Simulation summary

HSE06-D3(BJ)//r2SCAN+rVV10 predicts that the reaction HfCl4 → HfCl3* + Cl* at a full inhibitor layer of pinacolborane (bound by HBpin + H* → BC6H12O2* + H2; 3.3 per nm²) on amorphous HfO2 with 6.7 OH per nm² (1.19 nm² cell) (remark: not checked against measurements; one patch of a glass that a learned potential made; the top may be a constrained point on the way into the layer) has a transition-state energy (relative to the separated reactants) of 2.85 eV and a shift of the transition-state energy by the inhibitor (inhibited less uninhibited surface, each at its best site) of 5.22 eV. optB88-vdW//r2SCAN+rVV10 gives RuO4 adsorbed on a full inhibitor layer of hexafluoroacetylacetone (enol) (bound by Hhfac → C5HO2F6* + ½ H2; 2.8 per nm²), less one molecule per cell, on TiN(100) (clean surface) (slab cell with a surface area of 1.78 nm²) (remark: not checked against measurements; its electronic state is in doubt) a molecular adsorption energy (negative if bound) of -6.69 eV.